{"formula": "aqueous cleavage of the Si-O bond of Si(OSiH3)(OH)2-OSiH3 (a cluster model of SiO2) by water (helped by NH4⁺)", "case": "explicit solvation by 3 further H2O, 1 mol dm⁻³ etchant, by an associative mechanism", "xc": "LC-ωPBE-D3(BJ)/SMD//B3LYP-D4", "remark": "this method missed its lab check; the change with temperature is unreliable", "log10 of the Eyring rate per bond in s⁻¹ (80 °C, 1 mol/L of etchant)": -2.6}
{"formula": "cyclo[CH(CH3)CH2CH2CH2CH2] adsorbed on Sc/Si-terminated ScSi(010) (axes c < a < b)", "xc": "optB88-vdW//rev-vdW-DF2", "remark": "the same calculation in rev-vdW-DF2 missed its lab check on binding energies", "harmonic free energy of adsorption at 10 Pa (200 °C) [eV]": 0.56, "harmonic free energy of adsorption at 10 Pa (300 °C) [eV]": 0.82, "harmonic free energy of adsorption at 10 Pa (400 °C) [eV]": 1.08}
{"formula": "bare (110)-oriented tantalum surface", "case": "ordered monolayer of the carboxylic acid C13H26O2 (R-COOH → RCOO* + ½ H2, R = dodecyl), 5.21 molecules/nm², 2 per cell", "xc": "rev-vdW-DF2", "remark": "this kind of calculation missed its lab check; a carboxylate has bent over, and binds through its carbon too", "monolayer thickness (from the uncoated surface's top atom to the molecules', not counting H) [Å]": 16.2}
{"formula": "aqueous cleavage of the Ti-N bond of Ti(OH)3-NH2 (a cluster model of the oxidised surface of a nitride of Ti) by HO2⁻ (keeping its O-O bond)", "case": "3 additional explicit waters, etchant concentration 1 mol/L, via initial coordination of the entering group to the metal", "xc": "ωB97M-V/SMD//B3LYP-D4", "remark": "this method missed its lab check; includes the metal's uptake of water; the metal may hold too few waters", "electronic energy of the reactant complex relative to the separated reactants [kJ/mol]": -110.2, "electronic energy of the first transition state relative to the separated reactants (Ti-O forms) [kJ/mol]": -66.1, "electronic energy of the intermediate relative to the separated reactants (with the bond whole and a new group other than water on the metal) [kJ/mol]": -116.3, "electronic energy of the second transition state relative to the separated reactants (Ti-N breaks) [kJ/mol]": -80.1, "electronic energy of the product complex relative to the separated reactants [kJ/mol]": -129.2}
{"formula": "wet-etch step in which aqueous H₃O⁺ breaks the Si-Br bond of SiH(SiH₃)₂-Br (a model cluster for silicon previously etched with a halogen) by acid hydrolysis", "case": "explicit solvation by 3 further H2O, 1 mol dm⁻³ etchant, by an associative mechanism", "xc": "ωB97M-V/C-PCM//B3LYP-D4", "remark": "this method missed its lab check; probably too high, as the hydronium must stay beside the bond", "Gibbs energy of the reactant complex relative to the separated reactants (25 °C) [kJ/mol]": 45.3, "Gibbs energy of the intermediate relative to the separated reactants (adduct, 25 °C) [kJ/mol]": 65.4, "Gibbs energy of the second transition state relative to the separated reactants (Si-Br breaks and H transfer, 25 °C) [kJ/mol]": 70.2, "Gibbs energy of the product complex relative to the separated reactants (25 °C) [kJ/mol]": 70.3}
{"formula": "first transition state in the aqueous cleavage of the Si-O bond of Si(OH)2-O in the ring Si(OH)2O(Si(OH)2O) (a cluster model of strained SiO2) by acid hydrolysis with H3O⁺", "case": "3 further explicit waters, etchant at 1 mol/L, associative path; at this point: Si-O forms", "xc": "B3LYP-D4/C-PCM", "Si-O distance (bond to the leaving group) [Å]": 1.673, "magnitude of the imaginary frequency [cm-1]": 84, "Si-O distance (forming bond) [Å]": 2.854, "angle between the forming bond and the bond to the leaving group [degrees]": 85}
{"formula": "gas-phase ion-pair dissociation e⁻ + SiFBrI₂ → SiFI₂⁺ + Br⁻ + e⁻", "xc": "ωB97M-V//ωB97X-D3(BJ)", "remark": "not checked against measurements", "thermochemical threshold energy at 0 K [eV]": 8.07}
{"formula": "polar orthorhombic (Pca21) Hf0.5Zr0.5O2", "case": "(001) film at -2% biaxial strain, one quasi-random Hf16Zr16O64 cell, uniform polarization reversal with oxygen crossing the cation planes, through Pbcm", "xc": "r2SCAN+rVV10", "remark": "not checked against measurements", "switching barrier [meV per formula unit]": 143.3, "spontaneous polarization (half the charge switched along c) [μC/cm²]": 65.6}
{"formula": "gas-phase reaction Zn(acac)2 → Zn(acac) + acac", "case": "acac: acetylacetonato", "xc": "ωB97M-V//PBE0-D3(BJ)", "remark": "not checked against measurements", "bond dissociation enthalpy at 298 K [kJ/mol]": 414.9, "Gibbs energy of reaction at 298 K and 1 bar [kJ/mol]": 350, "Gibbs energy of reaction at 500 K and 1 bar [kJ/mol]": 304, "Gibbs energy of reaction at 700 K and 1 bar [kJ/mol]": 258}
{"formula": "w-AlN with 25% of the cation sites occupied by Mg and 25% by Hf (dopants in every other c-plane only)", "case": "Al₂₄Mg₁₂Hf₁₂N₄₈ periodic cell, no epitaxial constraint, relaxed lattice", "xc": "DFT (PBEsol)", "remark": "the same calculation in r2SCAN+rVV10 missed its lab check", "optical permittivity perpendicular to c": 5.62, "optical permittivity along c": 5.94}
{"formula": "4H-SiC", "case": "Al on the C site, ground-state structure at each charge state q", "xc": "DD-r2SCAN", "remark": "the same atoms are lower as another defect; not checked against measurements", "relaxation volume (charge -1, Fermi level at the valence band top) [Å³]": 20.0, "relaxation volume (charge -1, Fermi level at the conduction band bottom) [Å³]": 19.6, "slope of the formation energy with tensile biaxial strain in the (001) plane (charge -1, Fermi level at the valence band top) [meV/%]": -488, "slope of the formation energy with tensile strain under uniaxial stress along [100] (charge -1, Fermi level at the valence band top) [meV/%]": -195}
{"formula": "the gas-phase reaction TiCp2Cl2 + SiH4 → TiCp2HCl + SiH3Cl", "xc": "PBE0-D3(BJ)", "remark": "not checked against measurements", "activation enthalpy at 298 K (one step, from separated reactants) [kJ/mol]": 109.4, "activation entropy at 298 K and 1 bar (one step, from separated reactants) [J/(mol K)]": -140}
{"formula": "m-HfO₂", "case": "Rh on the Hf site, net charge -3 e", "xc": "DFT (r2SCAN)", "Bader charge of O (one atom 2.0 Å from the defect's centre, the lower in value of 2 sorts there) [e]": -1.27, "Bader charge of O (one atom 2.0 Å from the defect's centre, the higher in value of 2 sorts there) [e]": -1.19, "Bader charge of O (mean over 2 atoms 2.1 Å from the defect's centre) [e]": -1.25, "Bader charge of Hf (one atom 2.7 Å from the defect's centre) [e]": 2.56, "Bader charge of Hf (one atom 3.0 Å from the defect's centre) [e]": 2.60, "Bader charge of O (mean over 2 atoms 3.1 Å from the defect's centre, the lower in value of 2 sorts there) [e]": -1.29}
{"formula": "amorphous SiO₂ surface with a coverage of 4.1 OH/nm²", "case": "etch step (*O)2SiF2 + H(g) → (*O)SiF2• + *OH (H• breaking the Si-O back bond, from the O side; once the site has reacted with 1 HF), Si–F = 1.57/1.58 Å and Si–O = 1.60/1.61 Å for one Si of the site before scission of its 1.61 Å bond, 1.45 nm² supercell", "xc": "HSE06-D3(BJ)//r2SCAN+rVV10 with a ωB97M-V cluster correction", "remark": "not checked against measurements; one patch of a glass that a learned potential made; one site of one small amorphous model; the surface is metastable, as it has a lower form", "adsorption energy before reaction (negative if bound) [eV]": 0.02, "reaction energy (from the separated reactants to the product) [eV]": 0.55}
{"formula": "ZnO", "case": "defect pair of N on the O site and a vacant Zn site, spin-1 center in the +1 charge state, symmetry close to C1", "xc": "PBEsol on HSE06 geometries", "remark": "such values missed their lab check; not corrected for spin contamination", "zero-field splitting D (spin-spin part only) [MHz]": 27712, "size of the zero-field splitting E (spin-spin part only) [MHz]": 190}
{"formula": "adsorbed CF₂ on Si(110):H with every surface Si site bearing one H", "case": "coverage 0.80 per nm², reacted: CHF2 (with H from the surface, on Si)", "xc": "ωB97M-V//r2SCAN+rVV10", "remark": "not checked against measurements; other products may be lower", "reactive adsorption energy from the gas (negative if exothermic) [eV]": -2.47}
{"formula": "the gas-phase dissociation PN⁺ → P⁺ + N", "case": "parent molecule: phosphorus mononitride", "xc": "ωB97M-V//ωB97X-D3(BJ)", "remark": "not checked against measurements", "dissociation energy at 0 K [eV]": 4.68}
{"formula": "carbon-depositing step CCHCHCHC* → CHCHCHC* + C* on the (0001) face of ruthenium", "xc": "r2SCAN+rVV10//rev-vdW-DF2", "remark": "the same calculation in rev-vdW-DF2 missed its lab check", "activation barrier from the adsorbed reactant [eV]": 1.73}
{"formula": "(101) surface of anatase TiO₂, initially clean, following adsorption of 1.7 HCl nm⁻²", "case": "reaction HCl(g) → HCl(surface, split or whole), surface unit cell of 1.16 nm²", "xc": "RPBE//r2SCAN+rVV10", "remark": "not checked against measurements", "mean reaction energy (from zero up to this coverage) [eV]": -0.45, "mean reaction energy (from 0.9 per nm² up to this coverage) [eV]": -0.47}
{"formula": "amorphous Si₃N₄ with 4.3×10¹⁴ cm⁻² NH₂ and 4.3×10¹⁴ cm⁻² NH", "case": "reaction Mo(CO)6 → MoC6O6(NH2)* (in which the surface's Si-N bond parts, with what it took from the surface in brackets) at a full inhibitor layer of methanesulfonic acid (bound by MeSO3H + NH2* → CH3SO3* + NH3; 3.4 per nm²), 10 Pa gas pressure, 1.16 nm² cell", "xc": "transition-state theory on ωB97M-V//r2SCAN+rVV10", "remark": "not checked against measurements; an unconfirmed saddle; its edge-sharing tetrahedra may be unusually reactive; one patch of a glass that a learned potential made; the slab has a lower form; with estimated vibrations", "log10 of the rate constant of the reaction from the adsorbed state in s⁻¹ (250 °C)": -12.4}
{"formula": "polar orthorhombic (Pca21) HfO₂ with Lu on 12.5% of the cation sites and Nb on 12.5% of the cation sites", "case": "fully relaxed, one Hf₂₄Lu₄Nb₄O₆₄ SQS, uniform shift-across (SA) switching path through Pbcm, O passing through the cation planes", "xc": "DFT (LDA)", "remark": "not checked against measurements", "switching barrier [meV per formula unit]": 149.6, "energy of the reversed state relative to the start, with the dopants left in place [meV per formula unit]": 0.3, "spontaneous polarization (half the charge switched along c) [μC/cm²]": 66.5}
{"formula": "dissociative ionization of gaseous Re(O)H into ReH + O⁺ + 2 e⁻ by electron impact", "xc": "CCSD(T)//ωB97X-D3(BJ)", "remark": "not checked against measurements; some of this molecule's thresholds have a large triples correction; includes a large, rough spin-orbit shift; a ground state's spin is unsure", "thermochemical threshold energy at 0 K [eV]": 19.84}
{"formula": "gas-phase dissociative ionization e⁻ + SiEtF3 → SiEtF2 + F⁺ + 2 e⁻", "xc": "PBE0-D3(BJ)//ωB97X-D3(BJ)", "remark": "not checked against measurements", "thermochemical threshold energy at 0 K [eV]": 24.19}
{"formula": "gaseous Mo(PhEt)(CO)2⁺", "case": "doublet, cation of: dicarbonyl(ethylbenzene)molybdenum", "xc": "B2GP-PLYP-D3(BJ)//ωB97X-D3(BJ)", "electronic energy of the quartet relative to the doublet [eV]": 0.48}
{"formula": "the reaction IrF6* → IrF5* + F* on Ir(111) precovered with 9.7 F per nm²", "case": "1.03 nm² cell", "xc": "optB88-vdW//rev-vdW-DF2", "remark": "the same calculation in rev-vdW-DF2 missed its lab check on clean surfaces' barriers", "activation barrier from the adsorbed reactant [eV]": 0.54, "energy of the transition state relative to the gas-phase reactant [eV]": -1.87, "energy of the transition state less that on the clean surface, both relative to the gas [eV]": 0.47}
{"formula": "amorphous In-Zn oxide (In:Zn = 1:3)", "case": "In atom (neighbours O at 2.08, 2.09, 2.15, 2.16 and 2.33 Å; nearest metal Zn at 3.11 Å; 3.46 Å from the defect) at interstitial H (charge 0; as H on metal; nearest metals Zn at 1.7 Å, Zn at 1.8 Å, Zn at 2.5 Å, Zn at 2.8 Å and Zn at 2.8 Å)", "xc": "DFT (r2SCAN)", "remark": "a learned potential made the glass; the structure isn't a minimum in HSE06; this form is never the stable one in HSE06", "net s spin on the atom (in its PAW sphere) [electrons]": -0.001, "net p spin on the atom (in its PAW sphere) [electrons]": -0.001, "net d spin on the atom (in its PAW sphere) [electrons]": 0.000}
{"formula": "substitutional I at the Mo site 0.6 Å below the Si-terminated Mo₃Si(110) surface", "case": "I moves off-site on relaxation", "xc": "rev-vdW-DF2", "remark": "this method missed its lab check on pure metals; metastable, as the impurity lies lower away from the site", "substitution energy (I taken from gaseous HI minus ½ H2, Mo returned to solid Mo) [eV]": 0.74, "segregation energy (from the like site 4.1 Å deep, negative if this site is favored) [eV]": -4.23}
{"formula": "gas-phase dissociation GaHEt⁻ → GaH⁻ + C2H5", "xc": "ωB97M-V//ωB97X-D3(BJ)", "remark": "not checked against measurements", "dissociation energy at 0 K [eV]": 2.25}
{"formula": "gas-phase dissociation Ru(iPrCp)⁻ → Ru⁻ + iPrCp", "xc": "ωB97M-V//ωB97X-D3(BJ)", "remark": "not checked against measurements; a ground state's spin is unsure; an atom's spin-orbit lowering may be too small", "dissociation energy at 0 K [eV]": 2.75}
{"formula": "gas-phase dissociation GeMe2F2 → GeMeF2 + CH3", "xc": "r2SCAN-D4//ωB97X-D3(BJ)", "remark": "not checked against measurements", "bond dissociation energy at 0 K [eV]": 3.22}
{"formula": "single Mo adatom on Zn-substituted Co(0001) (Zn in 1/4 of the top layer)", "xc": "RPBE", "remark": "the added element's arrangement is assumed", "energy change on exchange with a surface atom [eV]": -1.167}
{"formula": "scission of SiCl₂F* into SiClF* and Cl* on the (011) face of PtSi terminated by Si (axes b < a < c)", "xc": "harmonic transition-state theory on r2SCAN+rVV10//rev-vdW-DF2", "remark": "the same calculation in rev-vdW-DF2 missed its lab check on barriers", "log10 of the forward rate constant in s⁻¹ (200 °C)": 8.1, "log10 of the forward rate constant in s⁻¹ (300 °C)": 8.9, "log10 of the forward rate constant in s⁻¹ (400 °C)": 9.5, "log10 of the backward rate constant in s⁻¹ (300 °C, per site at unit coverages)": 6.1}